DFT results

Within PBEsol, interstitial Mn diffusion in zinc blende GeSi (an ordered alloy, path: the lowest for long-range travel, charge +1) (remark: not checked against measurements) is found to have a lowest principal value of the saddle's elastic dipole less the ground state's orientation average (positive if it expands the crystal) of 2.0 eV, a middle principal value of the saddle's elastic dipole less the ground state's orientation average (positive if it expands the crystal) of 2.6 eV and a highest principal value of the saddle's elastic dipole less the ground state's orientation average (positive if it expands the crystal) of 5.4 eV.
Within RPBE, diffusion of Cu-site Ge via Cu vacancies in Cu (path: the lowest for long-range travel) (remark: a rival form or path lies close; the same calculation in PBEsol missed its lab check) is found to have a lowest principal value of the saddle's elastic dipole less the ground state's orientation average (positive if it expands the crystal) of -0.3 eV, a middle principal value of the saddle's elastic dipole less the ground state's orientation average (positive if it expands the crystal) of 0.3 eV and a highest principal value of the saddle's elastic dipole less the ground state's orientation average (positive if it expands the crystal) of 5.0 eV.
Within r2SCAN, Pt migration by the vacancy mechanism in hcp Ru (P63/mmc) (path: the lowest for long-range travel within one plane, on Ru's site, paired with a vacancy of Ru) (remark: a rival form or path lies close; the same calculation in PBEsol missed its lab check) is found to have a lowest principal value of the saddle's elastic dipole less the ground state's orientation average (positive if it expands the crystal) of 1.7 eV, a middle principal value of the saddle's elastic dipole less the ground state's orientation average (positive if it expands the crystal) of 6.3 eV and a highest principal value of the saddle's elastic dipole less the ground state's orientation average (positive if it expands the crystal) of 10.3 eV.
Within PBEsol, interstitial C diffusion in β-Ga2O3 (path: the lowest for long-range travel along one line, charge 0) (remark: not checked against measurements) is found to have a lowest principal value of the saddle's elastic dipole less the ground state's orientation average (positive if it expands the crystal) of -10.8 eV, a middle principal value of the saddle's elastic dipole less the ground state's orientation average (positive if it expands the crystal) of 8.1 eV and a highest principal value of the saddle's elastic dipole less the ground state's orientation average (positive if it expands the crystal) of 12.5 eV.